r²SCAN+U run on Ba3CrZr2O9 in C2/m finished: rms displacement along one axis at 298 K (Ba) = 0.075 Å, rms displacement along one axis at 298 K (Cr) = 0.058 Å, rms displacement along one axis at 298 K (Zr) = 0.055 Å, rms displacement along one axis at 298 K (O) = 0.082 Å
DFT-r2SCAN run on rhombohedral Ca₄GeSi in R-3m finished: rms displacement along one axis at 298 K (Ca) = 0.109 Å, rms displacement along one axis at 298 K (Ge) = 0.095 Å, rms displacement along one axis at 298 K (Si) = 0.095 Å
DFT-r2SCAN run on triclinic Bi₄O₇ in P-1 finished: rms displacement along one axis at 298 K (Bi) = 0.086 Å, rms displacement along one axis at 298 K (O) = 0.113 Å
DFT-r2SCAN run on orthorhombic HfY₂O₅ in Pnma finished: rms displacement along one axis at 298 K (Y) = 0.066 Å, rms displacement along one axis at 298 K (Hf) = 0.058 Å, rms displacement along one axis at 298 K (O) = 0.081 Å